DFT results

Calculations on InAlSb2 (space group I-42d, No. 122) with GGA-PBEsol yield an energy relative to the P-4m2 structure of -9.99 meV/atom.
Calculations on Au5Cu (space group P-62m, No. 189) with DFT-LDA yield a formation energy of 0.01 eV/atom.